When HfZrCN (R3m, No. 160) (-1.6% biaxial strain parallel to (0001)) is calculated with DFT (PBE), the electronic density of states near the Fermi level (within about 0.2 eV) is 0.237 states/eV per atom and the average Fermi velocity is 8.648 10⁵ m/s.